formula, method, result
"O2 on a monolayer of Rh on Ir(111), with oxygen at 3/8 ML, away from the pair", the mean of r2SCAN and BEEF-vdW, O2 dissociation barrier 0.00 eV; O2 dissociative adsorption energy -2.36 eV; work function before O2 arrives 6.11 eV
O2 on 3/4 ML O/Re(0001) under -4.5% lattice strain, BEEF-vdW (Quantum ESPRESSO), O2 dissociation barrier 0.49 eV; O2 dissociative adsorption energy -5.69 eV
O2 on 1/2 ML O/Os(0001) under -4.8% lattice strain, PET-MAD (a learned potential), O2 dissociation barrier 0.00 eV; O2 dissociative adsorption energy -4.70 eV
O2 on monolayer palladium supported on platinum (111) at an oxygen coverage of 3/8 monolayer (oxygen placed away from the pair), the mean of r2SCAN and BEEF-vdW, O2 dissociation barrier 0.53 eV; O2 dissociative adsorption energy -0.484 eV; work function before O2 arrives 6.18 eV
"O2 on Ru(0001) at +2% strain, bare", "BEEF-vdW (Quantum ESPRESSO, free layers: 2, k points: 12, layers: 4)", O2 dissociation barrier 0.00 eV; O2 dissociative adsorption energy -5.42 eV; work function before O2 arrives 5.12 eV
"O2 on W(110) at +2% strain, with oxygen at 1/4 ML", BEEF-vdW (Quantum ESPRESSO), O2 dissociation barrier 0.00 eV; O2 dissociative adsorption energy -7.89 eV; work function before O2 arrives 5.00 eV
O2 on bare (111)-oriented rhodium, r2SCAN (VASP), O2 dissociation barrier 0.00 eV; O2 dissociative adsorption energy -3.81 eV; work function before O2 arrives 5.05 eV
"O2 on O-precovered 1 ML Re/W(110) (3/4 ML O, -4.8% strain)", PET-MAD (a learned potential), O2 dissociation barrier 0.00 eV; O2 dissociative adsorption energy -6.18 eV